RPBE predicts that the YNi$_4$Zn$_2$ (112) surface (space group I4/mmm) has an E$_{ads}$(N) from RPBE of -0.10 eV. RPBE gives the Lu$_2$Ru$_2$Sn (11-1) surface (space group C2/c) an E$_{ads}$(N) from RPBE of -0.93 eV. RPBE predicts that the ScSe (10-10) surface (space group P6$_3$/mmc) has an E$_{ads}$(N) from RPBE of -1.22 eV. RPBE gives the (001) surface of YOs2B2 (space group I4/mmm) an E$_{ads}$(N) from RPBE of -0.51 eV. RPBE predicts that Y$_2$MgRh$_2$ (space group P4/mbm) (remark: −0.75 eV and −1.02 eV on other faces) has an E$_{ads}$(N) from RPBE of -0.78 eV. RPBE predicts that the Eu$_3$GaO (100) surface (space group I4/mcm) has an E$_{ads}$(N) from RPBE of -0.72 eV. RPBE predicts that the Ba$_2$BiO (100) surface (space group I4/mcm) (remark: relaxed again to a volume 9% larger than its try's) has an E$_{ads}$(N) from RPBE of 1.47 eV. RPBE predicts that the LaOs$_2$Si (010) surface (space group Cmcm) has an E$_{ads}$(N) from RPBE of -1.29 eV. RPBE predicts that the LuCoGa (101) surface (space group Pnma) has an E$_{ads}$(N) from RPBE of -0.92 eV. RPBE predicts that the Ba$_2$P (0001) surface (space group R-3m) has an E$_{ads}$(N) from RPBE of -0.26 eV. RPBE gives the MoFeP (111) surface (space group P4/nmm) an E$_{ads}$(N) from RPBE of -1.08 eV. RPBE gives the W$_5$Os$_2$Ir$_5$ (001) surface (space group P2/m) (slab: large) an E$_{ads}$(N) from RPBE of -1.03 eV, an E$_{ads}$(O) from RPBE of -1.04 eV and a nitrogen adsorption energy minus oxygen adsorption energy calculated with the RPBE functional of 0.00 eV. RPBE predicts that the (10-10) surface of Sc4As3Se (space group P-6m2) has an E$_{ads}$(N) from RPBE of 0.39 eV. RPBE predicts that the SmCoAl (101) surface (space group Pnma) has an E$_{ads}$(N) from RPBE of -1.05 eV. RPBE gives La$_2$Rh$_2$In (space group P4/mbm) an E$_{ads}$(N) from RPBE of -1.25 eV. RPBE predicts that the (100) surface of Sr4In (space group P21/c) has an E$_{ads}$(N) from RPBE of -1.22 eV. RPBE predicts that the (010) surface of Al23VTe14S22 (space group P1) (remark: relaxed again to a volume 10% larger than its try's) has an E$_{ads}$(N) from RPBE of 0.20 eV. RPBE predicts that the Rh$_2$Pd$_2$Be$_3$ (001) surface (space group I4mm) (remark: relaxed again to a volume 9% larger than its try's) has an E$_{ads}$(N) from RPBE of -0.51 eV, an E$_{ads}$(O) from RPBE of 0.55 eV and a nitrogen adsorption energy minus oxygen adsorption energy calculated with the RPBE functional of -1.05 eV. RPBE predicts that the Ca$_2$Ir$_2$In (001) surface (space group Immm) has an E$_{ads}$(N) from RPBE of 0.02 eV. RPBE gives the (210) surface of Mn2P (space group Pnma) an E$_{ads}$(N) from RPBE of -1.00 eV. RPBE predicts that the Fe$_3$Al$_3$Si$_2$ (10-1) surface (space group P-1) has an E$_{ads}$(N) from RPBE of -0.45 eV. RPBE predicts that the Mo$_5$Os$_4$Ir$_{15}$ (001) surface (space group C2/m) has an E$_{ads}$(N) from RPBE of -0.22 eV, an E$_{ads}$(O) from RPBE of 0.50 eV and a nitrogen adsorption energy minus oxygen adsorption energy calculated with the RPBE functional of -0.73 eV. RPBE gives the (010) surface of V5O4 (space group C2/m) an E$_{ads}$(N) from RPBE of -2.07 eV. RPBE gives the (10-14) surface of HfTiC2 (space group R-3m) an E$_{ads}$(N) from RPBE of -0.06 eV. RPBE gives the ZnMnSnO$_4$ (100) surface (space group P4$_1$22) an E$_{ads}$(N) from RPBE of 0.90 eV. RPBE gives the (101) surface of LaNiCu (space group Pnma) an E$_{ads}$(N) from RPBE of -0.66 eV. RPBE predicts that the (001) surface of LaCoAl (space group C2/m) has an E$_{ads}$(N) from RPBE of -1.10 eV, a RPBE-calculated adsorption energy E$_{ads}$ for N$_2$ of -0.83 eV and a RPBE adsorption energy of N relative to that of N$_2$ of -0.27 eV. RPBE predicts that the Zr$_3$Ru$_{12}$AlC$_4$ (001) surface (space group P4/mmm) has an E$_{ads}$(N) from RPBE of -0.74 eV. RPBE predicts that the (110) surface of ScRu2Sn (space group Fm-3m) has an E$_{ads}$(N) from RPBE of -1.33 eV. RPBE gives the (0001) surface of ZrAl4C4 (space group P-3m1) an E$_{ads}$(N) from RPBE of 1.82 eV. RPBE gives the NiRh$_3$ (10-10) surface (space group P6$_3$/mmc) an E$_{ads}$(N) from RPBE of -0.02 eV, an E$_{ads}$(O) from RPBE of 0.59 eV and a nitrogen adsorption energy minus oxygen adsorption energy calculated with the RPBE functional of -0.61 eV. RPBE gives the C14 FeBe$_2$ (11-20) surface (space group P6$_3$/mmc) an E$_{ads}$(N) from RPBE of -1.78 eV.